DFT results

compound & space group & system & functional & remark & ΔE$_{f}$ [eV] \\
\hline
MnSn4Te5 & I4 & neutral Te vacancy (next to 2 Mn and 4 Sn), 30-atom cell, from the pure elements & PET-OMat-S (machine-learned potential) & not the ground state & 1.9 \\
Ge3Si3N8 & P3 & neutral N vacancy (site 6 of 8), 28-atom cell, from the pure elements & r2SCAN & - & 6.4 \\
WTi$_{2}$SiC$_{4}$ & No. 6 & neutral vacancy on the C sublattice (V$_{C}$) (next to 2 Si and 2 W), 32 atoms per supercell, pure elements as reference & HSE06 & doubtful: it includes the strain energy of another functional's geometry & 1.7 \\
TaNb$_{2}$Si$_{2}$ & No. 127 & neutral vacancy on the Ta sublattice (V$_{Ta}$), 30 atoms per supercell, pure elements as reference & SevenNet-l3i5 (machine-learned potential) & - & 2.8 \\
Hf$_{6}$InN & No. 148 & neutral antisite In on the Hf sublattice (In$_{Hf}$), 32 atoms per supercell, pure elements as reference & PBEsol & - & 0.7 \\
LaYOs4 & F-43m & neutral Y vacancy, 48-atom cell, from the pure elements & SevenNet-l3i5 (machine-learned potential) & - & 1.9 \\
ScAuO$_{3}$ & No. 65 & neutral vacancy on the Sc sublattice (V$_{Sc}$), 30 atoms per supercell, pure elements as reference & HSE06 & doubtful: it includes the strain energy of another functional's geometry & 13.9 \\
CuI$_{3}$ & No. 2 & neutral antisite I on the Cu sublattice (I$_{Cu}$), 32-atom cell, Cu-rich growth conditions & LDA & doubtful: it includes the strain energy of another functional's geometry & 0.2 \\
YScSe$_{2}$ & No. 123 & neutral antisite Se on the Sc sublattice (Se$_{Sc}$), 32 atoms per supercell, pure elements as reference & PBEsol & doubtful & 1.2 \\
Ga3Al3P4As2 & Pm & neutral Ga vacancy (next to 4 P), 24-atom cell, from the pure elements & MACE-MPA-0+D3(BJ) (machine-learned potential) & - & 3.4 \\
In$_{6}$AlP$_{6}$As & No. 160 & neutral Li interstitial (Li$_{i}$), 42 atoms per supercell, pure elements as reference & r2SCAN+D3(BJ) & doubtful: it includes the strain energy of another functional's geometry & 0.2 \\
VPt$_{4}$Pd$_{2}$ & No. 12 & neutral antisite Pd on the Pt sublattice (Pd$_{Pt}$) (next to 4 Pd, 6 Pt and 2 V), 28 atoms per supercell, pure elements as reference & HSE06 & doubtful: it includes the strain energy of another functional's geometry & 0.1 \\
TiMoSeTe$_{3}$ & No. 156 & neutral vacancy on the Te sublattice (V$_{Te}$) (site 2 of 6), 36 atoms per supercell, pure elements as reference & rev-vdW-DF2 & doubtful: a reported test of magnetic order or of stability may not show what is said of it & 0.1 \\
AgCu$_{3}$In & No. 2 & neutral vacancy on the Cu sublattice (V$_{Cu}$) (site 3 of 4), 30 atoms per supercell, pure elements as reference & MACE-MPA-0 (machine-learned potential) & - & 0.5 \\
Hf$_{3}$Ta$_{2}$S$_{3}$Se$_{7}$ & No. 156 & neutral vacancy on the Se sublattice (V$_{Se}$) (site 7 of 7), 45 atoms per supercell, pure elements as reference & optB88-vdW & doubtful: it includes the strain energy of another functional's geometry & 3.8 \\
MoNi7 & P-6m2 & neutral Ni vacancy (site 3 of 3), 24-atom cell, Mo-rich & HSE06 & doubtful: it includes the strain energy of another functional's geometry & 1.7 \\
Nb5Fe4Si4 & I4/m & neutral Nb-on-Si antisite, 26-atom cell, from the pure elements & MACE-MPA-0 (machine-learned potential) & - & 3.7 \\
RuPtNiAl$_{3}$ & No. 99 & neutral vacancy on the Ni sublattice (V$_{Ni}$), 24 atoms per supercell, pure elements as reference & SevenNet-l3i5 (machine-learned potential) & - & 1.1 \\
SrLaIn & No. 194 & neutral antisite In on the Sr sublattice (In$_{Sr}$), 36 atoms per supercell, pure elements as reference & PBEsol+D3(BJ) & doubtful: it includes the strain energy of another functional's geometry & 0.3 \\
AgCu3 & P4/mmm & neutral Cu vacancy (next to 12 Cu), 32-atom cell, Cu-rich & PET-MAD-S 1.6 (machine-learned potential) & - & 1.2 \\
Ca2Ag4Zn3Al & P-4m2 & neutral Ag vacancy (site 2 of 3), 30-atom cell, from the pure elements & PET-OMat-S (machine-learned potential) & - & 0.7 \\
VTe$_{2}$H & No. 160 & neutral vacancy on the vanadium sublattice (v$_{V}$), 28 atoms per supercell, pure elements as reference & TPSS & doubtful: it includes the strain energy of another functional's geometry & 3.6 \\
NbPt5Pd2 & I4/mmm & neutral Nb-on-Pd antisite, 32-atom cell, from the pure elements & OFR2 & doubtful: it includes the strain energy of another functional's geometry & -2.1 \\
Pd$_{9}$ZnBi$_{2}$ & No. 123 & neutral antisite Zn on the Pd sublattice (Zn$_{Pd}$) (site 4 of 4), 24 atoms per supercell, pure elements as reference & r2SCAN & - & -0.2 \\
SrAg$_{6}$F$_{8}$ & No. 148 & neutral vacancy on the Ag sublattice (V$_{Ag}$), 30 atoms per supercell, pure elements as reference & r2SCAN & doubtful: it includes the strain energy of another functional's geometry & 1.0 \\
CrRh$_{4}$Ga$_{3}$ & No. 166 & neutral vacancy on the Rh sublattice (V$_{Rh}$) (14-fold site), 32 atoms per supercell, pure elements as reference & LDA & doubtful: it includes the strain energy of another functional's geometry & 1.8 \\
SrRuP & No. 129 & neutral vacancy on the Sr sublattice (V$_{Sr}$), 24 atoms per supercell, pure elements as reference & PBEsol & - & 2.4 \\
Ga6Al2AsSb7 & P3m1 & neutral Ga-on-Al antisite (site 1 of 2), 48-atom cell, from the pure elements & SG4 & doubtful: it includes the strain energy of another functional's geometry & -0.1 \\
Cs2PtH4 & P42/mnm & neutral H vacancy (site 2 of 2), 28-atom cell, from the pure elements & r2SCAN & - & 1.5 \\
Ge6SSe4Te & P3m1 & neutral S-on-Se antisite (site 2 of 4), 36-atom cell, from the pure elements & PBEsol & - & 0.0 \\
Zr2Ru3PdSi3 & Amm2 & neutral Zr vacancy, 36-atom cell, from the pure elements & r2SCAN+SOC & doubtful: it includes the strain energy of another functional's geometry & 3.3 \\
Mg2ZrRh & F-43m & neutral Rh vacancy, 32-atom cell, from the pure elements & HSE06 & doubtful: it includes the strain energy of another functional's geometry & 3.2 \\